Relaxed structures from a DFT study of these cases:
- an O vacancy with added F near the interface of monoclinic HfO2(001) on amorphous SiO2
- an O vacancy near the interface of monoclinic HfO2(001) on amorphous SiO2

They can include metastable forms and reference structures, such as a clean host or a free molecule. Learned potentials proposed many of the starting structures, and made any amorphous part.

A periodic cell (FHf50O178Si39, charge +3), relaxed in r2SCAN:
268
Lattice="11.4649 0 0 0.1224 11.5557 0 0 0 26.6217" pbc="T T T"
O 0.533 4.091 0.03
O 10.496 1.832 0.083
O 2.872 8.652 0.083
O 7.938 8.833 0.102
O 3.46 11.334 0.072
O 1.159 6.754 0.166
O 6.146 4.151 0.272
O 2.788 2.296 0.511
O 9.644 5.29 0.52
O 0.573 9.323 0.469
O 7.442 0.27 0.612
Hf 5.65 11.401 0.69
O 5.412 6.992 0.767
Hf 3.493 6.79 1.001
Hf 9.987 9.009 0.964
Hf 0.781 2.238 1.194
Hf 7.761 4.49 1.216
Hf 9.144 0.784 1.383
Hf 4.709 3.188 1.38
Hf 2.401 10.112 1.528
Hf 0.119 5.575 1.559
O 3.608 4.89 1.746
Hf 6.816 7.973 1.652
O 1.185 0.316 1.758
O 8.293 2.677 1.777
O 5.867 9.721 1.883
O 10.639 7.356 1.993
O 5.474 1.443 2.358
O 7.748 6.159 2.444
O 10.13 10.684 2.39
O 0.91 3.778 2.527
O 3.291 8.364 2.556
O 10.806 1.748 2.718
O 8.605 8.662 2.712
O 3.87 10.969 2.746
O 6.297 4.022 2.803
O 1.704 6.286 2.768
O 3.548 2.852 3.227
O 10.326 5.114 3.212
O 1.243 9.735 3.25
O 8.139 0.554 3.268
O 5.889 7.574 3.481
Hf 0.211 0.003 3.634
Hf 7.138 2.288 3.67
Hf 2.616 4.614 3.677
Hf 9.49 6.966 3.692
Hf 4.844 9.347 3.729
Hf 3.974 1.048 4.018
Hf 10.854 3.351 4.134
Hf 1.77 7.934 4.105
Hf 8.667 10.302 4.081
Hf 6.322 5.682 4.156
O 1.937 0.784 4.392
O 8.85 3.037 4.49
O 4.321 5.392 4.464
O 6.66 10.013 4.466
O 11.227 7.548 4.551
O 5.87 1.31 5.035
O 10.549 10.546 5.041
O 1.305 3.629 5.085
O 8.219 5.925 5.107
O 3.643 8.246 5.144
O 11.145 1.466 5.32
O 4.374 10.724 5.327
O 6.596 3.784 5.375
O 2.053 6.072 5.387
O 8.948 8.381 5.371
O 3.597 2.041 5.898
O 10.493 4.383 5.948
O 1.358 8.977 5.9
O 8.283 11.308 5.918
O 5.957 6.606 6.055
Hf 1.592 1.748 6.259
Hf 8.477 4.059 6.33
Hf 3.922 6.343 6.342
Hf 10.854 8.611 6.314
Hf 6.284 10.966 6.281
Hf 9.914 0.416 6.687
Hf 5.32 2.75 6.703
Hf 3.097 9.664 6.706
Hf 0.768 5.061 6.764
Hf 7.703 7.352 6.777
O 2.139 11.447 7.02
O 8.981 2.231 7.13
O 4.361 4.53 7.121
O 6.739 9.145 7.147
O 11.311 6.855 7.228
O 10.896 10.27 7.647
O 6.221 1.044 7.671
O 1.65 3.358 7.699
O 4.019 7.958 7.75
O 8.565 5.665 7.765
O 0.107 1.287 7.937
O 4.766 10.524 7.911
O 7.024 3.623 7.984
O 2.442 5.931 8.025
O 9.357 8.204 8.039
O 8.816 0.046 8.516
O 4.283 2.433 8.532
O 2.026 9.295 8.499
O 11.149 4.707 8.616
O 6.684 7.071 8.719
Hf 7.924 1.869 8.879
Hf 5.559 8.758 8.87
Hf 1.132 11.128 8.857
Hf 3.315 4.211 8.957
Hf 10.227 6.502 9.052
Hf 4.709 0.608 9.267
Hf 9.527 9.832 9.314
Hf 0.175 2.89 9.357
Hf 7.087 5.205 9.433
Hf 2.461 7.541 9.456
O 2.735 0.249 9.657
F 7.443 9.521 9.703
O 5.085 4.886 9.845
O 9.646 2.413 9.872
O 0.501 7.124 9.934
O 11.307 10.129 10.194
O 6.618 0.79 10.287
O 2.032 3.166 10.292
O 8.969 5.391 10.407
O 4.415 7.727 10.373
O 0.483 0.987 10.53
O 7.343 3.272 10.508
O 5.219 10.2 10.47
O 2.821 5.598 10.628
O 9.654 7.944 10.745
O 4.349 1.616 11.062
O 2.127 8.833 11.12
O 8.973 10.934 11.081
O 11.255 3.858 11.248
Hf 2.335 1.199 11.532
O 6.722 6.001 11.511
Hf 9.231 3.614 11.568
Hf 4.706 5.895 11.638
Hf 7.027 10.646 11.605
Hf 0.126 8.261 11.735
Hf 10.64 0.03 11.83
Hf 6.129 2.259 11.805
Hf 3.898 9.438 11.882
Hf 1.565 4.575 12.026
O 6.984 8.503 12.058
O 3.08 11.123 12.318
Hf 8.47 6.919 12.352
O 4.995 3.857 12.507
O 1.467 6.881 12.572
O 8.054 9.119 12.738
O 10.977 9.869 12.679
O 9.649 1.676 12.798
O 2.54 2.879 12.838
O 7.229 0.724 12.871
O 7.638 3.116 13.042
O 9.343 5.017 13.041
O 4.022 7.694 12.99
O 0.731 0.648 13.108
O 5.511 10.546 13.071
O 10.499 7.098 13.19
O 3.276 5.385 13.267
O 4.775 1.599 13.609
Si 3.981 3.096 13.573
O 0.465 4.779 13.636
Si 2.722 6.883 13.601
Si 8.268 1.756 13.674
Si 10.599 5.601 13.947
O 1.593 9.817 14.229
Si 5.041 0.058 14.263
O 8.012 6.995 14.292
Si 0.855 11.299 14.452
O 10.801 11.057 15.015
O 3.85 3.518 15.074
O 2.297 7.412 15.065
O 3.948 10.987 15.068
O 8.208 1.715 15.283
O 6.167 0.265 15.378
O 10.374 5.384 15.522
Si 1.596 8.808 15.528
O 8.958 9.146 15.475
O 1.564 0.433 15.67
Si 8.204 7.716 15.733
O 11.505 8.663 15.91
Si 10.339 9.808 15.971
Si 6.888 1.414 16.253
Si 2.921 11.131 16.305
O 5.986 2.761 16.405
O 6.747 7.925 16.366
Si 4.594 3.608 16.502
O 2.419 9.619 16.673
O 4.781 5.188 16.752
O 9.012 6.932 16.918
Si 10.232 5.881 17.066
O 3.45 0.354 17.541
O 3.531 3.003 17.539
O 0.137 6.598 17.534
O 10.197 10.36 17.458
O 4.556 7.739 17.612
O 7.193 0.811 17.712
Si 6.059 8.355 17.759
O 6.286 9.944 17.845
Si 4.189 6.178 17.902
O 2.607 6.009 18.06
O 9.98 4.725 18.205
Si 3.079 1.708 18.377
O 1.499 1.691 18.669
Si 1.198 6.388 18.736
Si 7.017 11.1 18.719
Si 10.049 10.596 19.043
O 6.644 7.724 19.147
O 4.955 5.704 19.243
O 10.728 0.381 19.425
O 8.454 10.685 19.354
O 1.352 7.736 19.594
O 3.97 1.74 19.703
Si 10.702 4.402 19.662
O 0.648 5.199 19.68
Si 0.371 1.481 19.822
O 11.006 2.851 19.94
O 10.746 9.378 19.856
O 5.94 11.394 19.882
Si 6.134 6.468 20.034
O 7.38 5.494 20.307
O 1.803 10.155 20.43
Si 0.725 8.934 20.452
Si 4.806 0.793 20.699
O 9.798 4.885 20.919
O 1.165 1.032 21.187
O 5.818 1.718 21.542
Si 8.327 5.033 21.531
O 5.467 6.852 21.476
O 3.659 0.004 21.566
Si 2.174 11.265 21.566
O 5.205 4.214 21.974
O 0.53 8.495 22.01
O 7.742 3.614 22.117
Si 6.244 3.026 22.355
Si 5.028 5.723 22.545
O 8.294 6.189 22.7
O 1.678 10.635 23.007
O 3.54 5.86 23.114
Si 0.737 9.338 23.367
O 6.079 2.539 23.91
O 5.98 5.834 23.857
Si 7.379 6.593 23.983
O 10.767 9.775 23.968
O 10.137 0.684 24.311
O 1.693 4.691 24.338
O 7.101 8.159 24.258
O 11.231 2.981 24.392
Si 3.2 5.182 24.543
O 8.267 10.413 24.488
O 3.557 1.455 24.584
O 1.352 8.409 24.55
O 10.69 5.498 24.739
Si 9.8 10.756 24.776
Si 4.828 2.465 24.894
O 4.121 3.913 24.971
Si 0.316 4.357 25.035
Si 11.094 1.606 25.176
O 8.114 6.02 25.328
Si 7.271 9.406 25.279
O 1.134 1.082 25.66
O 3.377 6.22 25.736
O 5.95 10.204 25.731
Si 9.665 6.2 25.761
Si 2.766 1.105 25.955
O 10.125 7.711 26.001
Si 1.383 8.24 26.141
O 5.233 1.846 26.371
O 9.937 10.769 26.415

A periodic cell (FHf50O178Si39, charge -1), relaxed in r2SCAN:
268
Lattice="11.4649 0 0 0.1224 11.5557 0 0 0 26.6217" pbc="T T T"
O 10.506 1.833 0.104
O 0.534 4.083 0.051
O 2.886 8.641 0.103
O 7.937 8.824 0.097
O 3.459 11.322 0.077
O 1.168 6.737 0.187
O 6.186 4.165 0.293
O 2.792 2.297 0.503
O 9.646 5.31 0.495
O 0.595 9.32 0.513
O 7.463 0.232 0.648
Hf 5.684 11.401 0.71
O 5.441 7.004 0.787
Hf 3.529 6.774 0.984
Hf 10 9.022 0.974
Hf 0.795 2.235 1.222
Hf 7.787 4.485 1.243
Hf 9.139 0.785 1.415
Hf 4.757 3.193 1.387
Hf 0.144 5.587 1.578
Hf 2.427 10.103 1.557
O 3.626 4.879 1.738
Hf 6.831 7.978 1.677
O 1.21 0.316 1.763
O 8.328 2.679 1.801
O 5.869 9.718 1.886
O 10.637 7.354 1.98
O 5.499 1.443 2.36
O 7.765 6.164 2.448
O 10.151 10.687 2.393
O 0.931 3.776 2.537
O 3.317 8.359 2.58
O 10.834 1.748 2.732
O 8.627 8.676 2.709
O 6.311 4.014 2.814
O 1.717 6.28 2.786
O 3.892 10.973 2.761
O 3.576 2.854 3.231
O 10.343 5.12 3.21
O 8.183 0.569 3.312
O 1.275 9.742 3.27
O 5.93 7.589 3.517
Hf 0.238 0.009 3.654
Hf 7.161 2.295 3.703
Hf 2.639 4.615 3.695
Hf 9.506 6.977 3.7
Hf 4.867 9.354 3.76
Hf 4.005 1.052 4.038
Hf 1.808 7.934 4.139
Hf 8.687 10.297 4.108
Hf 10.879 3.36 4.154
Hf 6.329 5.677 4.171
O 1.964 0.793 4.394
O 6.677 10.06 4.442
O 8.876 3.057 4.485
O 4.332 5.402 4.455
O 11.254 7.558 4.534
O 5.895 1.311 5.039
O 10.579 10.562 5.034
O 1.336 3.642 5.091
O 8.241 5.932 5.091
O 3.689 8.243 5.175
O 11.181 1.486 5.32
O 8.973 8.386 5.341
O 4.396 10.727 5.343
O 6.62 3.775 5.377
O 2.082 6.086 5.401
O 3.623 2.042 5.902
O 10.519 4.39 5.947
O 1.395 8.966 5.912
O 8.312 11.236 5.98
O 5.975 6.516 6.059
Hf 1.622 1.743 6.284
Hf 8.494 4.069 6.347
Hf 10.878 8.62 6.316
Hf 6.298 10.916 6.336
Hf 3.948 6.354 6.394
Hf 9.934 0.448 6.7
Hf 5.345 2.737 6.733
Hf 0.794 5.07 6.787
Hf 7.704 7.34 6.762
Hf 3.164 9.643 6.769
O 6.618 9.022 7.012
O 2.17 11.442 7.018
O 8.976 2.251 7.095
O 4.367 4.517 7.125
O 11.321 6.866 7.217
O 10.908 10.267 7.622
O 6.247 1.032 7.659
O 1.673 3.361 7.698
O 8.607 5.651 7.749
O 4.047 7.936 7.807
O 0.145 1.304 7.925
O 4.797 10.504 7.936
O 7.035 3.632 7.996
O 2.453 5.916 8.026
O 9.335 8.218 7.993
O 9.012 0.19 8.538
O 4.307 2.426 8.545
O 2.017 9.298 8.486
O 11.178 4.724 8.614
O 6.723 7.018 8.67
Hf 7.941 1.887 8.921
Hf 1.136 11.134 8.857
Hf 3.331 4.195 8.975
Hf 10.218 6.524 9.055
Hf 5.73 8.736 9.071
F 7.372 10.079 9.084
Hf 4.753 0.567 9.297
Hf 9.49 9.866 9.281
Hf 0.165 2.907 9.379
Hf 2.49 7.551 9.448
Hf 7.114 5.196 9.468
O 2.723 0.26 9.659
O 5.093 4.904 9.85
O 9.653 2.476 9.874
O 0.51 7.113 9.913
O 11.294 10.154 10.162
O 6.622 0.877 10.25
O 2.036 3.158 10.293
O 8.992 5.391 10.373
O 4.375 7.715 10.385
O 0.459 1 10.53
O 7.34 3.31 10.542
O 5.134 10.293 10.493
O 2.807 5.592 10.627
O 9.673 8.033 10.642
O 6.915 8.524 10.919
O 8.942 10.922 11.014
O 4.32 1.606 11.076
O 2.11 8.87 11.076
O 11.269 3.88 11.263
Hf 2.316 1.2 11.522
Hf 9.209 3.69 11.616
Hf 4.721 5.907 11.641
O 6.702 6.044 11.575
Hf 0.108 8.276 11.684
Hf 10.586 0.014 11.79
Hf 6.137 2.184 11.79
Hf 7.117 10.352 11.751
Hf 3.868 9.473 11.861
Hf 1.563 4.593 12.033
Hf 8.246 7.428 12.307
O 3.035 11.14 12.36
O 4.977 3.83 12.486
O 1.457 6.96 12.584
O 11.021 9.882 12.662
O 9.606 1.634 12.796
O 7.179 0.681 12.914
O 2.516 2.875 12.851
O 10.389 7.068 13.036
O 4.024 7.734 12.995
O 8.107 9.243 12.981
O 0.665 0.655 13.12
O 7.578 3.082 13.054
O 5.458 10.45 13.127
O 9.411 4.794 13.2
O 3.28 5.42 13.264
Si 3.981 3.062 13.537
O 4.746 1.559 13.617
O 0.517 4.88 13.65
Si 2.723 6.916 13.58
Si 8.224 1.721 13.656
Si 10.585 5.637 13.897
O 1.581 9.811 14.244
Si 5.013 0.017 14.253
O 7.979 6.938 14.29
Si 0.787 11.266 14.424
O 3.864 3.509 15.043
O 10.752 10.985 15.035
O 2.327 7.412 15.077
O 3.904 11 15.091
O 8.172 1.697 15.287
O 6.105 0.244 15.414
O 10.495 5.549 15.521
Si 1.583 8.786 15.513
O 1.481 0.409 15.672
Si 8.131 7.627 15.722
O 8.917 9.064 15.658
O 11.492 8.592 15.883
Si 10.327 9.735 15.992
Si 6.86 1.395 16.238
Si 2.848 11.119 16.287
O 6.663 7.862 16.354
O 5.96 2.746 16.451
Si 4.565 3.591 16.479
O 2.366 9.607 16.688
O 4.721 5.173 16.769
O 8.856 6.785 16.95
Si 10.192 5.891 17.06
O 3.482 2.984 17.508
O 10.304 10.308 17.494
O 3.366 0.325 17.55
O 4.488 7.737 17.628
O 7.185 0.788 17.705
O 11.45 6.705 17.691
Si 6.011 8.324 17.736
O 6.272 9.908 17.847
Si 4.104 6.177 17.888
O 2.512 6.028 18.021
O 10.019 4.65 18.147
Si 3.045 1.694 18.357
O 1.472 1.712 18.698
Si 7.014 11.07 18.693
Si 1.137 6.406 18.771
O 6.579 7.687 19.136
Si 10.066 10.564 19.053
O 4.838 5.703 19.254
O 8.459 10.649 19.322
O 10.714 0.365 19.466
Si 10.683 4.377 19.631
O 3.966 1.725 19.668
O 0.632 5.173 19.692
O 1.369 7.714 19.675
Si 0.355 1.471 19.85
O 10.748 9.369 19.922
O 5.948 11.376 19.872
O 10.98 2.836 19.982
Si 6.055 6.438 20.017
O 7.291 5.44 20.267
Si 0.733 8.927 20.505
O 1.807 10.152 20.455
Si 4.813 0.791 20.668
O 9.737 4.894 20.844
O 1.165 1.026 21.207
O 5.825 1.732 21.49
Si 8.276 5.038 21.486
O 5.429 6.837 21.47
O 3.67 0.012 21.552
Si 2.186 11.264 21.587
O 5.191 4.205 21.984
O 7.726 3.62 22.112
O 0.56 8.494 22.061
Si 6.231 3.017 22.357
Si 5.016 5.714 22.563
O 8.261 6.228 22.613
O 1.712 10.634 23.027
O 3.534 5.847 23.128
Si 0.753 9.349 23.417
O 6.006 5.841 23.836
O 6.07 2.48 23.886
Si 7.397 6.625 23.947
O 10.774 9.814 23.951
O 7.104 8.184 24.232
O 10.128 0.702 24.327
O 11.226 2.988 24.416
O 1.732 4.639 24.369
O 8.277 10.417 24.498
O 3.547 1.439 24.583
Si 3.229 5.173 24.581
O 1.355 8.426 24.597
O 10.745 5.518 24.74
Si 9.805 10.768 24.804
Si 4.829 2.433 24.903
O 4.172 3.898 24.939
Si 0.341 4.355 25.063
Si 11.097 1.61 25.204
O 8.177 6.038 25.24
Si 7.268 9.416 25.294
O 1.137 1.068 25.649
O 3.447 6.22 25.731
Si 9.704 6.231 25.749
O 5.941 10.205 25.721
Si 2.77 1.093 25.97
O 10.151 7.742 25.982
Si 1.387 8.226 26.196
O 5.242 1.829 26.368
O 9.977 10.768 26.418

A periodic cell (FHf50O178Si39, charge -1), relaxed in r2SCAN:
268
Lattice="11.4649 0 0 0.1224 11.5557 0 0 0 26.6217" pbc="T T T"
O 0.53 4.074 0.048
O 10.5 1.825 0.096
O 2.876 8.629 0.101
O 7.931 8.829 0.116
O 3.453 11.306 0.082
O 1.157 6.725 0.182
O 6.149 4.155 0.281
O 2.775 2.282 0.495
O 9.653 5.291 0.527
O 0.586 9.31 0.507
O 7.453 0.232 0.641
Hf 5.673 11.397 0.718
O 5.432 6.989 0.817
Hf 3.515 6.766 0.992
Hf 9.993 9.019 0.978
Hf 0.783 2.227 1.222
Hf 7.755 4.486 1.225
Hf 9.126 0.789 1.407
Hf 4.732 3.183 1.384
Hf 0.135 5.58 1.583
Hf 2.42 10.091 1.56
O 3.596 4.864 1.729
Hf 6.822 7.978 1.693
O 1.201 0.31 1.764
O 8.312 2.686 1.786
O 5.858 9.716 1.894
O 10.631 7.353 1.984
O 5.484 1.434 2.356
O 7.754 6.156 2.445
O 10.135 10.688 2.38
O 0.917 3.768 2.536
O 3.31 8.356 2.58
O 10.821 1.745 2.732
O 8.62 8.673 2.719
O 6.291 4.008 2.799
O 1.708 6.278 2.787
O 3.878 10.965 2.769
O 3.56 2.845 3.232
O 10.349 5.125 3.231
O 8.178 0.577 3.303
O 1.257 9.736 3.264
O 5.94 7.599 3.543
Hf 0.224 0.004 3.653
Hf 7.143 2.292 3.694
Hf 2.62 4.605 3.695
Hf 9.502 6.978 3.708
Hf 4.866 9.36 3.783
Hf 3.99 1.039 4.045
Hf 1.788 7.933 4.138
Hf 8.673 10.306 4.103
Hf 10.865 3.355 4.157
Hf 6.311 5.665 4.16
O 1.944 0.786 4.402
O 4.31 5.407 4.435
O 6.669 10.101 4.44
O 8.861 3.058 4.479
O 11.235 7.564 4.545
O 5.877 1.312 5.032
O 10.561 10.56 5.017
O 1.316 3.644 5.094
O 8.23 5.928 5.089
O 3.667 8.244 5.167
O 11.162 1.482 5.328
O 6.605 3.766 5.358
O 2.062 6.086 5.405
O 8.952 8.391 5.36
O 4.38 10.734 5.354
O 3.596 2.046 5.9
O 1.371 8.965 5.908
O 10.502 4.381 5.96
O 8.314 11.252 5.981
O 5.962 6.433 6.056
Hf 1.6 1.742 6.292
Hf 8.478 4.065 6.337
Hf 10.852 8.642 6.337
Hf 3.932 6.367 6.383
Hf 6.32 10.926 6.369
Hf 9.934 0.441 6.716
Hf 5.311 2.758 6.707
Hf 7.676 7.319 6.739
Hf 0.771 5.086 6.79
Hf 3.125 9.659 6.755
O 6.442 8.906 6.853
O 2.123 11.445 7.031
O 8.944 2.243 7.096
O 4.333 4.53 7.131
O 11.288 6.878 7.229
O 6.186 1.115 7.637
O 10.908 10.289 7.583
O 1.653 3.376 7.705
O 8.591 5.651 7.754
O 3.988 7.943 7.787
O 0.129 1.325 7.934
O 4.72 10.525 7.939
O 7.015 3.655 7.979
O 2.43 5.928 8.033
O 9.287 8.227 8.044
F 7.205 10.49 8.347
O 4.261 2.441 8.547
O 1.982 9.303 8.495
O 9.068 0.226 8.622
O 11.164 4.739 8.628
O 6.651 7.016 8.629
Hf 7.916 1.894 8.904
Hf 5.758 8.836 8.925
Hf 1.048 11.101 8.864
Hf 3.321 4.218 8.972
Hf 10.219 6.545 9.078
Hf 4.715 0.597 9.28
Hf 0.161 2.919 9.364
Hf 7.112 5.214 9.405
Hf 2.506 7.57 9.433
Hf 9.202 9.869 9.372
O 2.695 0.236 9.672
O 9.636 2.521 9.857
O 5.104 4.922 9.857
O 0.53 7.126 9.902
O 11.144 10.123 10.145
O 6.601 0.881 10.232
O 7.418 9.07 10.154
O 2.022 3.182 10.301
O 8.956 5.371 10.371
O 4.438 7.775 10.378
O 0.442 0.988 10.525
O 7.322 3.319 10.532
O 5.194 10.264 10.52
O 2.831 5.615 10.627
O 9.713 7.854 10.799
O 4.311 1.615 11.071
O 2.089 8.886 11.081
O 8.889 10.966 11.142
O 11.262 3.885 11.271
Hf 2.303 1.211 11.508
Hf 9.208 3.664 11.582
Hf 4.726 5.952 11.612
O 6.721 6.203 11.568
Hf 0.105 8.257 11.699
Hf 7.067 10.345 11.749
Hf 6.131 2.186 11.776
Hf 10.713 11.542 11.781
Hf 3.834 9.498 11.851
Hf 1.56 4.607 12.027
O 3.026 11.168 12.373
O 5.009 3.858 12.471
O 1.468 6.891 12.542
Hf 8.422 7.078 12.458
O 11.005 9.865 12.677
O 9.623 1.647 12.78
O 2.535 2.899 12.84
O 7.714 8.857 12.773
O 7.183 0.668 12.899
O 7.613 3.083 13.038
O 3.99 7.771 12.99
O 0.658 0.655 13.122
O 9.385 4.976 13.083
O 5.426 10.476 13.129
O 3.311 5.429 13.259
O 10.508 7.119 13.259
Si 3.999 3.105 13.523
O 4.771 1.597 13.61
Si 8.238 1.708 13.634
Si 2.717 6.912 13.567
O 0.503 4.813 13.673
Si 10.609 5.607 13.963
Si 5.002 0.051 14.248
O 1.569 9.813 14.25
O 8.098 6.824 14.447
Si 0.781 11.273 14.429
O 3.889 3.536 15.037
O 10.74 11 15.029
O 2.285 7.402 15.057
O 3.885 11.069 15.092
O 8.188 1.68 15.263
O 6.11 0.24 15.403
Si 1.58 8.79 15.521
O 10.421 5.368 15.566
O 8.924 9.087 15.612
O 1.454 0.398 15.7
Si 8.223 7.62 15.818
O 11.499 8.626 15.947
Si 10.325 9.762 16.001
Si 6.879 1.385 16.223
Si 2.843 11.128 16.3
O 5.987 2.74 16.432
Si 4.596 3.588 16.471
O 6.757 7.805 16.454
O 2.407 9.595 16.676
O 4.777 5.161 16.782
O 9.038 6.88 17.044
Si 10.267 5.839 17.099
O 3.514 2.971 17.494
O 10.255 10.348 17.495
O 3.35 0.318 17.578
O 0.166 6.562 17.593
O 7.21 0.787 17.692
O 4.555 7.717 17.68
Si 6.07 8.32 17.801
Si 4.206 6.147 17.937
O 6.318 9.907 17.854
O 2.63 5.968 18.141
O 10.035 4.672 18.249
Si 3.058 1.704 18.368
O 1.486 1.752 18.715
Si 7.036 11.086 18.7
Si 1.218 6.365 18.792
Si 10.072 10.591 19.064
O 6.635 7.729 19.219
O 4.99 5.666 19.267
O 8.472 10.686 19.361
O 10.742 0.382 19.465
O 1.366 7.725 19.635
O 3.977 1.74 19.681
Si 10.72 4.389 19.721
O 0.667 5.187 19.757
Si 0.381 1.482 19.872
O 10.764 9.383 19.905
O 5.951 11.39 19.858
O 11.009 2.841 20.044
Si 6.141 6.451 20.076
O 7.392 5.482 20.339
O 1.828 10.146 20.449
Si 0.745 8.928 20.489
Si 4.827 0.799 20.673
O 9.803 4.889 20.961
O 1.193 1.015 21.218
O 5.848 1.73 21.496
O 5.46 6.832 21.507
O 3.691 0.005 21.553
Si 8.33 5.034 21.577
Si 2.208 11.25 21.591
O 5.213 4.201 21.983
O 0.567 8.486 22.042
O 7.746 3.61 22.156
Si 6.244 3.011 22.374
Si 5.026 5.7 22.582
O 8.293 6.204 22.72
O 1.728 10.611 23.024
O 3.537 5.837 23.124
Si 0.754 9.334 23.408
O 6.056 2.474 23.898
O 5.999 5.807 23.87
O 10.775 9.809 23.932
Si 7.38 6.599 24.021
O 10.118 0.692 24.319
O 7.083 8.159 24.276
O 11.244 2.969 24.409
O 1.699 4.686 24.362
O 8.274 10.39 24.491
O 3.534 1.415 24.58
Si 3.21 5.175 24.581
O 1.344 8.408 24.591
O 10.691 5.482 24.749
Si 9.801 10.753 24.794
Si 4.805 2.421 24.904
O 4.128 3.877 24.923
Si 0.324 4.348 25.064
Si 11.094 1.592 25.198
O 8.132 6.017 25.337
Si 7.261 9.412 25.311
O 1.127 1.034 25.641
O 3.453 6.213 25.733
O 5.935 10.204 25.726
Si 9.686 6.211 25.782
Si 2.757 1.071 25.968
O 10.132 7.725 25.985
Si 1.378 8.214 26.193
O 5.219 1.819 26.368
O 9.973 10.756 26.407
